Simulation summary

diamond cubic silicon, complex formed by an indium substitutional and a monovacancy (In_Si–V_Si), charge -2, spin 1/2, about C2h symmetry, nucleus: Si with 4 Si at 2.35 to 2.36 Å, 3.92 Å from the atom with the most spin, mean of 4 alike by HSE06 (remark: rough, as it's sensitive to the k-mesh; the isotropic part lacks core polarization) -> ²⁹Si isotropic hf coupling (Axx + Ayy + Azz)/3 -8.45 MHz, axial spin-dipolar term b of the ²⁹Si A-tensor (A∥ = a_iso + 2b) -2.07 MHz